Simulation summary

SevenNet-0+D3(BJ) (machine-learned potential) predicts that ordered Mg0.5Cd0.5Se0.75Te0.25 (space group P3m1) has a K0 of 47 GPa.
MACE-MPA-0 (machine-learned potential) predicts that SrCdSn2O6 (space group R3) has a K0 of 115 GPa.
PET-OMat-S (machine-learned potential) gives In5NP3As (space group P1) (ordered P1 structure) a K0 of 62 GPa.
PET-OMat-S (machine-learned potential) predicts that ZrPdSi2 (space group Pmn2_1) has a K0 of 144 GPa.